At the rVV10 level, Se5Te3W4 in P3m1 shows a frequency of the lowest Γ-point optical mode (negative values denote imaginary frequencies) of 13.82 cm⁻¹.